Simulation summary

* SiO2(101) (α-cristobalite, 4.9 single silanols/nm²), band of the Si-O stretch of O bonded to Si and Zn (mixed with the Zn-O stretch of O bonded to Si and Zn; one mode per cell) at the reacting site before the step Zn-O-H* + HfCl4 → Zn-O-HfCl3* + HCl (earlier: ZnMe2 binds at O-H and loses Me as CH4, then H2O replaces the grafted group's Me with OH, releasing CH4), in-plane cell area of 1.6 nm²: rev-vdW-DF2 mean length of the stretching bonds 1.600 Å
* β-Si3N4(0001) covered with OH (6.0 nm⁻²) and NH (6.0 nm⁻²), band of the symmetric C-H stretch of CH3 bonded to N (6 modes per cell) at the reacting site after the step O-H* + Hf(NMe2)4 → O-Hf(NMe2)3* + HNMe2, in-plane cell area of 1.5 nm²: r2SCAN+rVV10 (remark: the product may have lower forms) mean length of the stretching bonds 1.100 Å, Cartesian force constant between the bond's two atoms (along the bond) 27.8 eV/Å²